DD-PBE0 on HSE06 geometries predicts that the Sn-C pair (Sn_{Hf}–C_{O}) in baddeleyite-type hafnium oxide (charge -1, spin 1/2, on the O site with 4 Hf at a mean 2.20 Å, about C1 symmetry, nucleus: Hf with 6 O at 2.05 to 2.28 Å and 1 C at 2.31 Å, 2.31 Å from the atom with the most spin) (remark: this charge is never the stable one; the isotropic part lacks core polarization) has an isotropic ¹⁷⁷Hf hyperfine coupling a of 107 MHz and an axial ¹⁷⁷Hf hyperfine coupling b (A∥ = a + 2b) of 14.9 MHz.